rMS-RPBEl gives Y3NiCu2Al3 in #189 a DOS near EF (about ±0.2 eV) of 0.749 states/eV per atom. r²SCAN predicts that the (0001) surface of V3Ru2Fe2 in R-3m (11.8 Å film) (remark: doubtful) has a DOS near EF (about ±0.2 eV) of 0.632 states/eV per atom, a near-EF spin polarization of -4.46 % and a largest atomic spin magnetic moment of 2.870 μB. HSE06 predicts that a substitutional Ni impurity at the Pt site (next to 3 Mg and 6 Sn) in MgPtSn in #189 (1 in 9) has a DOS near EF (about ±0.4 eV) of 0.278 states/eV per atom. r2SCAN+SOC gives ScZrTiAl(1 0 0) in #129 (6.2 Å film) a DOS near EF (about ±0.2 eV) of 1.449 states/eV per atom.